Simulation summary

| Formula | Symmetry | Case | Theory | Remark | Net spin moment of the cell [μB] | Largest spin moment on one atom [μB] |
|---|---|---|---|---|---|---|
| anatase titanium dioxide | I4₁/amd, #141 | substitutional nitrogen on the oxygen site, (001)-oriented, in-plane biaxial strain of +2.4%, 1 of 20 sites doped | BLYP | - | 1 | 0.716 |
| ordered Al₀.₅Ga₀.₅P | P3m1, #156 | neutral gallium vacancy (site 2 of 2), periodic cell with 32 atoms | DFT (PBEsol) | doubtful: the moment doesn't fit the electron count, so bands are partly filled on this k-mesh | 1.111 | 0.167 |
| InGaSSe | - | substitutional bromine on the sulfur site in a sheet, 1 in every 9 substituted | DFT (PBE) | doubtful | 0.484 | 0.038 |
| Li₄Nb₃Mn₃Te₂O₁₆ | Cm, #8 | neutral lithium vacancy (site 1 of 4), periodic cell with 28 atoms | DFT (PBE) | not the ground state | 15 | 3.938 |
| MnPS3 | C2/m | V substituting for Mn, 1 in 6 | TPSS | - | 2 | 4.244 |
| wurtzite gallium nitride | P6₃mc, #186 | substitutional carbon on the nitrogen site, 1 in every 18 substituted | DFT (PBEsol) | doubtful | 0.000 | 0.000 |
| Al₃AsSb₂ | P3m1, #156 | substitutional silicon on the antimony site (site 1 of 4), 1 in every 12 substituted | DFT (PBE) | doubtful | 0.106 | 0.014 |
| GeSi₂N₄ | R3m, #160 | substitutional carbon on the nitrogen site (site 4 of 4), 1 in every 16 substituted | PBEsol+D3(BJ) | doubtful | 0.360 | 0.074 |
| Zn6S5Te | P3m1 | Sb substituting for Zn (site 2 of 6), 1 in 18 | DFT-LDA | - | 0.998 | 0.258 |
| Cd3ZnSeTe3 | R3m | Sb substituting for Te (next to 1 Cd and 3 Zn), 1 in 12 | r2SCAN meta-GGA | doubtful: the moment doesn't fit the electron count, so bands are partly filled on this k-mesh | 0.562 | 0.095 |
| delafossite LaCuO2 | R-3m | neutral Cu vacancy, 32-atom cell | DFT (PBE) | - | 1 | 0.133 |
| Mg₃SSe₂ | P3̄m1, #164 | substitutional aluminum on the magnesium site (next to 6 Se), 16.7% Al doping | r2SCAN meta-GGA | doubtful | 0.344 | 0.088 |